Calculated properties

We ran r2SCAN+U on monoclinic F7KTi2 (P2/m) and found that its D_calc is 3.34 g cm⁻³ and its energy relative to competing phases is 3 meV per atom.
When Eu2Ta2O7Cl2 (C2/m) is calculated with r2SCAN, the D_calc is 7.49 g cm⁻³, the energy relative to competing phases is 5 meV per atom and the atomisation energy per atom is 6.32 eV atom⁻¹.
We ran r2SCAN+rVV10 on orthorhombic potassium aurate (Immm) and found that its D_calc is 6.16 g cm⁻³ and its atomisation energy per atom is 3.51 eV atom⁻¹. In the lab, KAuO2 (Pmmm) shows a density of 7.06 g/cm³ (X-ray powder diffraction).
We ran PBE on tetragonal B2Mn5Si (I4/mcm) and found that its D_calc is 6.79 g cm⁻³, its energy relative to competing phases is 12 meV per atom, its atomisation energy per atom is 4.97 eV atom⁻¹ and its DOS at the Fermi level is 0.90 per eV per atom.
We ran r2SCAN+U on monoclinic Na8O27V15 (Cm) and found that its D_calc is 4.18 g cm⁻³, its energy relative to competing phases is 43 meV per atom and its DOS at the Fermi level is 0.21 per eV per atom.
We ran r2SCAN on Cs2NaSb (F-43m) and found that its D_calc is 4.14 g cm⁻³ and its atomisation energy per atom is 1.74 eV atom⁻¹.
We ran r2SCAN+rVV10 on orthorhombic lead zinc tungstate (Pmn21) and found that its D_calc is 9.58 g cm⁻³, its energy relative to competing phases is 13 meV per atom and its atomisation energy per atom is 5.18 eV atom⁻¹.
We ran r2SCAN on cubic BeNi2Ti (Fm-3m) and found that its D_calc is 6.50 g cm⁻³, its atomisation energy per atom is 4.85 eV atom⁻¹ and its DOS at the Fermi level is 0.65 per eV per atom.
We ran r2SCAN+rVV10 on orthorhombic As2F7Li (Imm2) and found that its D_calc is 3.55 g cm⁻³ and its atomisation energy per atom is 3.79 eV atom⁻¹.
We ran r2SCAN on Sr3RuN3 (P63/m) and found that its D_calc is 4.87 g cm⁻³, its energy relative to competing phases is -24 meV per atom, its atomisation energy per atom is 4.44 eV atom⁻¹ and its DOS at the Fermi level is 0.18 per eV per atom.
When rhombohedral CdCr3O6 (R3) is calculated with r2SCAN, the D_calc is 5.89 g cm⁻³, the energy relative to competing phases is 73 meV per atom and the atomisation energy per atom is 4.93 eV atom⁻¹.
When orthorhombic B2Cr2Fe2Mn (Cmmm) is calculated with r2SCAN, the D_calc is 6.96 g cm⁻³, the energy relative to competing phases is 111 meV per atom, the atomisation energy per atom is 4.70 eV atom⁻¹ and the DOS at the Fermi level is 0.47 per eV per atom.